Computed values

At the DD-RSH-CAM level, C incorporated on the Hf sublattice in hafnon (hafnium silicate) shows a C–O nearest-neighbour bond length for charge +4 of 1.27 Å, a C off-site displacement, q = +4 of 1.51 Å, a C–O nearest-neighbour bond length for charge +2 of 1.27 Å, a C off-site displacement, q = +2 of 1.47 Å, a C–O nearest-neighbour bond length for charge +1 of 1.26 Å and a C off-site displacement, q = +1 of 1.48 Å. According to DD-RSH-CAM, the C interstitial in monoclinic hafnium oxide has a C–O nearest-neighbour bond length for charge -2 of 1.39 Å. At the DD-RSH-CAM level, C incorporated on the O sublattice in corundum-type gallium oxide shows a C–O nearest-neighbour bond length for charge +6 of 1.26 Å and a C off-site displacement, q = +6 of 1.32 Å.